At the LAK on r2SCAN geometries level, an O atom (bonded to 2 In and 1 Ga at 1.86 to 2.10 Å) (the higher in coupling of 2 such) in amorphous InGaZnO4 of low density (5.53 g/cm³) (defect-free, quenched sample 7) (remark: such values missed their lab check; a learned potential made the glass) shows a C_Q(¹⁷O) of 6.26 MHz.